Simulation summary

When PtSeS [P3m1] is calculated with DFT-LDA (remark: doubtful: it includes the strain energy of another functional's geometry), the ΔE_mix vs. P3̄m1 PtS₂ and P3̄m1 PtSe₂ is 14.22 meV per atom.